r2SCAN on HSE06 geometries predicts that Al on Zr's site next to Al on Zr's site in HfZrO4 (space group Pc) (polar orthorhombic phase, Hf and Zr in alternate (001) planes, charge -1, spin 1/2, about C1 symmetry, nucleus: O with 1 Al at 1.86 Å, 1 Hf at 2.14 Å and 1 Zr at 2.29 Å, 2.85 Å from the atom with the most spin) (remark: this charge is never the stable one) has a ¹⁷O quadrupole coupling constant of 2.30 MHz and a site spin magnetisation (Voronoi-cell integration) of 0.042 electrons. DFT-HSE06 gives Si on Hf's site next to Si on Hf's site in monoclinic HfO2 (space group P21/c) (charge +1, spin 1/2, about C1 symmetry, nucleus: O with 3 Hf at 2.02 to 2.17 Å, 4.8 Å from the atom with the most spin) (remark: the sign means little, as η is near 1) a ¹⁷O quadrupole coupling constant of -0.63 MHz and an EFG asymmetry parameter η of 0.99. r2SCAN on HSE06 geometries predicts that the chlorine–niobium complex (Cl_O–Nb_Zr) in monoclinic ZrO2 (space group No. 14) (charge 0, spin 1, on the O site with 3 Zr at a mean 2.09 Å, about C1 symmetry, nucleus: O with 2 Zr at 2.04 to 2.08 Å and 1 Nb at 2.16 Å, 2.16 Å from the atom with the most spin) has a ¹⁷O quadrupole coupling constant of -1.85 MHz and a site spin magnetisation (Voronoi-cell integration) of 0.057 electrons. r2SCAN on HSE06 geometries predicts that the germanium–zinc complex (Ge_Al–Zn_Al) in alpha-Al2O3 (charge +1, spin 1/2, about C1 symmetry, nucleus: O with 3 Al at 1.87 to 1.94 Å and 1 Zn at 2.08 Å, 2.58 Å from the atom with the most spin) has a ¹⁷O quadrupole coupling constant of -3.18 MHz and a site spin magnetisation (Voronoi-cell integration) of 0.181 electrons. r2SCAN on HSE06 geometries predicts that F on O's site next to Mg on Ti's site in tetragonal SrTiO3 (space group I4/mcm) (charge 0, spin 1/2, on the O site with 4 Sr and 2 Ti at a mean 2.49 Å, about C1 symmetry, nucleus: O with 2 Ti at 1.93 to 2.00 Å and 2 Sr at 2.65 to 2.74 Å, 2.68 Å from the atom with the most spin) (remark: this charge is never the stable one; some of the distortion may be the host's own) has a ¹⁷O quadrupole coupling constant of -1.43 MHz and a site spin magnetisation (Voronoi-cell integration) of 0.073 electrons. r2SCAN on HSE06 geometries gives the fluorine–fluorine complex (F_O–F_O) in bixbyite Y2O3 (charge +1, spin 1/2, about C1 symmetry, nucleus: O with 4 Y at 2.21 to 2.30 Å, 4.66 Å from the atom with the most spin) (remark: this charge is never the stable one; the sign means little, as η is near 1) a ¹⁷O quadrupole coupling constant of 1.10 MHz. r2SCAN on HSE06 geometries gives the aluminum–hydrogen complex (Al_Mg–H_i) in B1 MgO (charge +1, spin 1/2, about Cs symmetry, nucleus: O with 1 Al at 1.89 Å, 1 H at 1.98 Å and 5 Mg at 2.07 to 2.43 Å, 1.98 Å from the atom with the most spin) (remark: this charge is never the stable one) a ¹⁷O quadrupole coupling constant of -1.46 MHz and a site spin magnetisation (Voronoi-cell integration) of 0.100 electrons. r2SCAN on HSE06 geometries gives the aluminum–magnesium complex (Al_Ti–Mg_Ti) in rutile TiO2 (charge 0, spin 1/2, about C1 symmetry, nucleus: O with 1 Ti at 1.80 Å, 1 Al at 1.85 Å and 1 Mg at 2.04 Å, 2.5 Å from the atom with the most spin) (remark: a lower, rearranged state exists) a ¹⁷O quadrupole coupling constant of 1.56 MHz and a site spin magnetisation (Voronoi-cell integration) of 0.045 electrons.